hydroxylated m-HfO2(-111) with terminal and bridging OH coverages of 2.3 and 2.3 nm⁻², Cl atom (bonded to In) of intact adsorbed InCl3, coverage 0.76 per nm²; r²SCAN ΔSCF on r²SCAN+rVV10 geometries (remark: not checked against measurements); core-level Cl 2p3/2 binding-energy shift (relative to Cl bonded to In in gaseous InCl3): -2.51 eV; initial-state part of the Cl 2p3/2 shift (relative to Cl bonded to In in gaseous InCl3): -1.52 eV; final-state (screening) part of the Cl 2p3/2 shift (relative to Cl bonded to In in gaseous InCl3): -0.99 eV